Simulation summary

Ca2LaInTe4 (No. 139)
functional: HSE06
calculated minimum direct energy gap: 1.17 eV

AlSi2ON3 (No. 11)
functional: derived from first-order quasi-harmonic phonons in HSE06 (with r2SCAN's k-mesh correction)
HSE06-calculated strength of the thermoelastic relaxation at room temperature: 0.35 parts per thousand

Be3TeSe2 (No. 9)
functional: G₀W₀@r2SCAN (with r2SCAN's spin-orbit coupling added)
calculated direct bandgap E_g,dir (G0W0 with SOC): 3.81 eV
calculated offset of the smallest direct gap above the band gap in G0W0 with SOC: 0.32 eV

Ge2IrO6 (No. 136), temperature: 300
functional: Boltzmann equation in r2SCAN
average phonon broadening relative to mode frequency at room temperature from the BTE with the r2SCAN functional: 0.79 %
proportion of κ_L due to wave-like phonon tunnelling at room temperature (Boltzmann equation, r2SCAN): 1.24 %

Co7ZnB4 (No. 38), (010)-oriented surface
functional: r2SCAN
WF: 5.21 eV

Sn3Te2Se (No. 156)
functional: HSE06
calculated minimum direct energy gap: 0.21 eV

baddeleyite-type NbON (P21/c), temperature: 300
functional: r2SCAN
κ_L along c at room temperature (r2SCAN-BTE): 19.35 W/m·K

marcasite-type FeP2
functional: r2SCAN
magnetic moment per atom: 0.00 μ_B/atom